First-principles data

Task: estimate the one-shot HSE06 on r2SCAN+rVV10 orbitals and geometries result for a free-standing (110) film of 8 cation layers cut from monoclinic (P21/c) ZrO2 (at -3% biaxial strain, bare) (remark: not checked against measurements; the k-mesh can miss a band edge).
Answer: ionisation energy (mean of both faces) 6.66 eV, depth of the conduction band minimum below the vacuum level, averaged over both faces 1.43 eV and theoretical energy gap (counting any surface states) 5.22 eV